Compound & System & Theory & Remark & Common logarithm of the net per-site reaction rate in s⁻¹ at 150 °C, competition from other reactions ignored & Common logarithm of the net per-site reaction rate in s⁻¹ at 250 °C, competition from other reactions ignored & Common logarithm of the net per-site reaction rate in s⁻¹ at 350 °C, competition from other reactions ignored \\
\hline
amorphous SiO2 with 4.1 OH per nm² & reaction O-H* + Ru(EtCp)2 → O-Ru(EtCp)* + EtCpH (Ru(EtCp)2 = bis(ethylcyclopentadienyl)ruthenium) at a full inhibitor layer of 1,3-dimethylimidazol-2-ylidene (bound by IMe + H* → C5H9N2*; 0.7 per nm²), 1.45 nm² cell, gas at 10 Pa & transition-state theory on HSE06-D3(BJ)//r2SCAN+rVV10 & not checked against measurements; one patch of a glass that a learned potential made; the product can fall back, so it assumes a further step that takes 1 s; the slab has a lower form; with estimated vibrations & -18.9 & -14.9 & -12.9 \\